{"formula": "ferroelectric orthorhombic (Pca2_1) Hf₀.₅Zr₀.₅O₂(001) sandwiched between short-circuited Si-terminated CoSi₂(001) electrodes", "case": "8 cation planes thick, ordered alloy, fluorite-type CoSi2 strained to fit the film, abrupt single-domain model, polarization counted from cubic fluorite, with 1/2 O removed and 1/2 N added for each outermost cation at its top interface, polarized away from the top interface, at the interface that the polarization points away from", "xc": "r2SCAN+rVV10", "remark": "not checked against measurements; the electrode is strained by up to 5.1%", "areal density of contacts from the film's O to the electrode's Si [per nm²]": 3.8, "shortest length of contacts from the film's O to the electrode's Si [Å]": 1.68, "mean length of contacts from the film's O to the electrode's Si [Å]": 1.68, "areal density of contacts from the film's N to the electrode's Si [per nm²]": 7.6, "shortest length of contacts from the film's N to the electrode's Si [Å]": 1.78, "mean length of contacts from the film's N to the electrode's Si [Å]": 1.81}